DFT results

When the (100) surface of Hf2GeSi3 [C2] (8.8 Å film) is calculated with r²SCAN, the DOS within ~0.2 eV of EF is 0.386 states/eV per atom. We ran PBEsol on the (110) surface of BeNi [Pm-3m] (11.0 Å film) and found that its DOS within ~0.2 eV of EF is 0.411 states/eV per atom. We ran r²SCAN on a LaRhSi3(100) slab [#107] (4.2 Å thick) (remark: doubtful) and found that its DOS within ~0.2 eV of EF is 0.622 states/eV per atom. We ran PBE on NiAs-type CrSb [P63/mmc] and found that its DOS within ~0.2 eV of EF is 0.515 states/eV per atom, its mean carrier speed at the Fermi energy is 4.977 10⁵ m/s, its spin polarization P close to the Fermi level is 30.28 % and its maximum local spin moment is 3.160 μB. Experiment gives it an ordered moment of 2.8 μB (NiAs type, for Cr, neutron diffraction).